DFT results

MgGa2SiAs4 (I-42m), (100) surface plane, d_slab = 8.7 Å; MACE-MPA-0 (machine-learned potential); surface energy 1.00 J/m²